DFT results

crystal  symmetry  method  field gradient Vzz (Na) [×10²¹ V/m²]  field gradient's asymmetry (Na)  quadrupole coupling size (Na) [MHz]  highest NQR line (Na) [MHz]  field gradient Vzz (La) [×10²¹ V/m²]  field gradient's asymmetry (La)
C₂LaNaO₆  Pmc2₁  r2SCAN  1.11  0.89  2.79  1.57  1.27  0.11